Calculated properties

α-cristobalite SiO2(101) with 4.9 single silanols per nm², reaction O-HfCl3* + glycol → O-HfCl2(OCH2CH2OH)* + HCl (co-reactant's ligand exchange; following O-H* + HfCl4 → O-HfCl3* + HCl; the grafted Hf is bonded to one O and one OH of the surface), 1.63 nm² cell by ωB97M-V//r2SCAN+rVV10 (remark: not checked against measurements) → adsorption energy prior to reaction, negative for binding -1.57 eV, reaction energy from separated reactants to separated products -0.33 eV, E_rxn at the most stable site found (separated products vs. separated reactants) -0.70 eV, E_rxn with the gaseous product still adsorbed, relative to the separated reactants -0.71 eV, desorption energy of the gaseous product 0.37 eV
amorphous form of InGaZnO4, Zn atom (bonded to 4 O at 1.90 to 2.07 Å), no defects, quench #2 by r2SCAN with semicore states (remark: such values missed their lab check; a learned potential made the glass) → nuclear quadrupole coupling constant C_Q of ⁶⁷Zn -18.2 MHz
bare m-HfO2(001) surface, ordered monolayer of the carboxylic acid C19H38O2 (R-COOH → RCOO* + H*, R = octadecyl, H* on a surface anion) by BEEF-vdW on rev-vdW-DF2 geometries (remark: not checked against measurements; a small difference, which magnifies errors; at one density or more, includes a rearrangement of the surface) → differential reaction energy per molecule from 2.53 to 3.79 molecules/nm² (negative = favorable) -2.2 eV
reaction Ru(chd)(CO)3* → Ru(CO)3* + chd* on Ru(10-11), chd: 1,3-cyclohexadiene by RPBE//rev-vdW-DF2 (remark: this method puts whole depositions too far uphill; a ligand is bound by another atom than usual) → ΔE of reaction with adsorbates at infinite separation -0.23 eV
inward hopping of H atoms at the stepped (321) facet of Mo, H coverage 14.4 nm⁻² (8 per cell), least strongly bound atom, lowest-energy adsorption site → lowest-energy subsurface site (depth ≤ 2.15 Å), others stay on the surface by r2SCAN+rVV10 on rescaled rev-vdW-DF2 geometries (remark: not checked against measurements) → overall energy barrier without zero-point correction 0.88 eV
(111)-oriented silicon with H termination (1 H per surface Si), reaction Si-H* + BCl3 → Si-BCl2* + HCl (ligand exchange on a hydrogen-ended surface), lateral cell size 1.15 nm² by rev-vdW-DF2//r2SCAN+rVV10 (remark: not checked against measurements) → adsorption energy prior to reaction (negative values indicate binding) -0.27 eV, reaction energy from separated reactants to separated products 0.55 eV, net energy change for adsorption plus surface reaction, starting from separated reactants and excluding product desorption 0.39 eV, desorption energy of the gas-phase product 0.15 eV
amorphous Si3N4 film surface with NH2 and NH site densities of 4.3 and 4.3 nm⁻², respectively, reaction N-H* + GeH4 → N-GeH3* + H2, 1.16 nm² periodic slab, gas held at 10 Pa by transition-state theory on ωB97M-V//r2SCAN+rVV10 (remark: r2SCAN+rVV10 missed its lab check on sticking probabilities; its edge-sharing tetrahedra may be unusually reactive; one patch of a glass that a learned potential made; the slab has a lower form) → log₁₀ of the net reaction rate per surface site (s⁻¹) at 150 °C, side reactions ignored -19.2, log₁₀ of the net reaction rate per surface site (s⁻¹) at 250 °C, side reactions ignored -15.4, log₁₀ of the net reaction rate per surface site (s⁻¹) at 350 °C, side reactions ignored -12.8, log₁₀ of the net reaction rate per surface site (s⁻¹) at 450 °C, side reactions ignored -10.9
alumina, struck O lattice atom, corundum-type, 190-atom simulation cell at 0 K, primary knock-on atom bonded to 4 Al, launched towards one of them ~3° off the bond, 3° off the vector to a bonded neighbour, 120° from [0001], aimed 0.1 Å off the centre of the Al atom 1.9 Å ahead by r2SCAN molecular dynamics (remark: this method missed its lab check in oxides) → minimum recoil energy to leave any persistent lattice defect 41.0 eV, threshold displacement energy for Frenkel pair formation (not necessarily involving the struck atom) 41.0 eV